We ran PET-OMat-S (machine-learned potential) on HfZrV₂H₈ (hafnium zirconium vanadium hydride) (R-3m) and found that its C44 is 23.63 GPa and its maximum zone-centre vibrational frequency of the computational cell is 1369 cm-1.
We ran LAK on a neutral Pt monovacancy (site 3 of 3) in Pt₄GeSi₃ (Pmn2₁) (32-atom cell, from the pure elements) (remark: doubtful: it includes the strain energy of another functional's geometry) and found that its formation energy is 1.16 eV.
When the Re-Fe compound ReFe₃ (P6₃/mmc) is calculated with SevenNet-l3i5 (machine-learned potential), the formation enthalpy is -0.08 eV atom⁻¹.
When AuInSeTe (R3m) is calculated with DFT-PBE, the formation enthalpy is -0.26 eV atom⁻¹.